Simulation summary

- AgCuAl2Te4 in I-4: r2SCAN modulus of rigidity 22 GPa, E-modulus 57 GPa
- Y$_{24}$Cu$_7$TiO$_{48}$ in P1: r²SCAN+U modulus of rigidity 67 GPa, E-modulus 175 GPa
- Cs$_2$In$_4$O$_7$ in P$\bar{3}$1m: r2SCAN modulus of rigidity 43 GPa, E-modulus 113 GPa
- quadruple perovskite NaCu$_3$Ru$_4$O$_{12}$: r2SCAN modulus of rigidity 105 GPa, E-modulus 273 GPa